DFT results

Within r2SCAN, the recoil ejection of C from the surface of bare 4H-SiC(11-20) (kick along the outward normal to the C atom, which has 4 C-Si bonds to the surface and lies 1.56 Å below the highest atom, 1.07 nm² cell at 0 K) is found to have a mean C–Si anchoring bond length, pre-kick of 1.88 angstrom.